A 2D form of TiCl₂ (titanium dichloride) (R3m, no. 160) (1 ML) was studied in r2SCAN+D3(BJ), where its CBM depth below vacuum equals 3.32 eV. K8Au2TeCl5 (Fmm2) (close pair) was studied in PET-OMat-S (machine-learned potential), where its E_int of the pair (< 0 for attraction) equals -0.586 eV. Au₇Ag₆(101̄1) surface (R3̄m, no. 166) (9.3 Å slab) was studied in vdW-DF-C09 (remark: doubtful: the k-mesh, or the interpolation on it, may be too coarse), where its electronic DOS in a window of about ±0.2 eV centered on the Fermi energy equals 0.249 states/eV per atom. The (010) surface of HgZn4S3Te2 (Cm) (8.1 Å film) was studied in r2SCAN+rVV10+SOC (remark: doubtful: it includes the strain energy of another functional's geometry), where its E_surf equals 0.42 J/m2. Within PBEsol, Ag₇Zn₂Ga₂(010) surface (Imm2, no. 44) (17.6 Å slab) is found to have an electronic DOS in a window of about ±0.2 eV centered on the Fermi energy of 0.288 states/eV per atom. Within SevenNet-l3i5 (machine-learned potential), SrAu2Cu (R-3m) is found to have a ΔEf of -0.48 eV/atom. Within PBEsol, ZnInSiN₃ (Cc, no. 9) is found to have a mean atomic volume of 11.8 Å^3/atom. Within MACE-MPA-0 (machine-learned potential), Zr₂Pt₂Te₃Se₅ (Pm, no. 6) (remark: doubtful: it includes the strain energy of another functional's geometry) is found to have a ΔEf of -0.80 eV/atom.